Simulation summary

Formula	Space group	System	Functional	Remark	E_vac − EF [eV]
(100) USiSe surface	I4/mmm	film thickness 7.7 Å	MS-B86bl	-	3.88
Ta-Pd compound Ta5Pd	P4/mmm	(110) facet, film thickness 9.3 Å	HISS+SOC	-	4.73
Mo-Co-Al compound MoCo2Al	P4/mmm	(110) facet, film thickness 5.7 Å	HSE06	-	4.59
Ba-Ir-In compound BaIrIn2	Cmcm	(110) facet, film thickness 4.1 Å	LDA	doubtful	3.18
Ba-Mg-Ga compound BaMgGa3	I-4m2	(100) facet, film thickness 6.8 Å	HSE06	-	3.57
Co-Pd-Ni compound CoPdNi2	I-4m2	(100) facet, film thickness 3.6 Å	PBEsol+SOC	-	5.01
Mg-Sc-Ir-Ni compound MgScIrNi	F-43m	(110) facet, film thickness 4.4 Å	PBEsol	-	3.62
AuAgSb	F-43m	(110) surface, 4.5 Å film	HSEsol	doubtful	4.86
Ge3Te4	R-3m	nanosheet, 1 layer thick	r2SCAN+rVV10	-	4.90
Sc3S2 (scandium sulfide)	R-3c	(0001) facet, film thickness 8.8 Å	r2SCAN+D3(BJ)	-	4.14
MoPt	Pmma	(110) surface, 8.1 Å film	LDA	-	4.84
TiNb3C3 (titanium niobium carbide)	R3m	(11-20) facet, film thickness 7.7 Å	HSEsol	-	3.49
Mo-Pt-Cu compound MoPt3Cu2	P4/mmm	(101) facet, film thickness 10.7 Å	optB88-vdW	-	5.13
W-Co-Ni compound WCo2Ni	-	thin (100)-oriented layer, ~9 Å thick ({110} of the parent tetragonal lattice), outermost Co replaced by Fe	PBEsol	-	4.90
VPt4	I4/m	(110) surface, 4.3 Å film	r²SCAN	-	5.44
Ta-W-Mn compound Ta2WMn	-	thin (100)-oriented layer, ~9 Å slab cut parallel to {110} of the cubic parent structure, with Cu occupying the outermost Mn sites	HSE06	-	4.66
TaNbSn	I4mm	(100) surface, 5.3 Å film	PBEsol	-	4.02
Ti-In-Al compound Ti3InAl2	P4/mmm	(110) facet, film thickness 8.1 Å	HSE06	-	4.14
Mg-Pd-Sn compound Mg2Pd3Sn2	R3m	(11-20) facet, film thickness 9.0 Å	optPBE-vdW	-	4.33
(100) marcasite-type NiSe2 surface	-	film thickness 12.1 Å	r²SCAN	-	5.10
Ba2IrO6 (barium iridium oxide)	Fm-3m	(111) facet, film thickness 14.0 Å	LDA	-	5.03
(11-20) V3TiC2P2 surface	P3m1	film thickness 4.6 Å	r²SCAN	-	4.43
Cu-Sn compound Cu3Sn	Pm-3m	(311) facet, film thickness 10.3 Å	r2SCAN+SOC	-	4.48
(010) NbTaAsP surface	Cm	film thickness 8.4 Å	PBEsol	-	4.58